Computed values

When C17H15BrN2O2 (P-1, #2) is calculated with r2SCAN+rVV10, the hole effective mass m_h* at 3° from [010] is 7.5 m_e and the effective hole mass along a direction 6° from the a axis is 31 m_e. When BaCaGeSe4 (P21/m, #11) is calculated with r2SCAN+rVV10, the m*_h,b is 0.27 m_e, the hole eff. mass (22° from [101]) is 2.4 m_e and the hole eff. mass (8° from [10−1]) is 3.5 m_e. We ran r2SCAN+rVV10 on C8H19AlCl2N2 (P21, #4) and found that its m*_h,b is 9.6 m_e, its effective mass of holes in the [10−1] direction is 11 m_e and its hole eff. mass (20° from [101]) is 28 m_e. We ran r2SCAN+U on CoO6PdSr2 (P-1, #2) and found that its effective hole mass along a direction 7° from the a axis is 4.4 m_e, its hole effective mass m_h* at 10° from the b* axis is 11 m_e and its hole effective mass perpendicular to the ab plane is 26 m_e. We ran DFT-r2SCAN on Ba3Cu2O9Pu (C2/m, #12) and found that its effective hole mass parallel to a is 0.80 m_e, its m*_h,b is 3.2 m_e and its hole effective mass perpendicular to the ab plane is 21 m_e. We ran DFT-r2SCAN on O6PuSrY (P-31c, #163) and found that its basal-plane hole effective mass is 9.3 m_e and its hole effective mass along [001] is 2.6 m_e. When TlMn2SnO6 (P1) is calculated with r2SCAN+U, the hole eff. mass (13° from [111]) is 4.5 m_e, the hole effective mass m_h* at 19° from the b* axis is 5.5 m_e and the hole eff. mass (10° from [10−1]) is 12 m_e. When BeCaN4Zr2 (Cmcm, #63) is calculated with DFT-r2SCAN, the hole effective mass along [001] is 0.48 m_e, the effective hole mass parallel to a is 1.5 m_e and the m*_h,b is 2.8 m_e.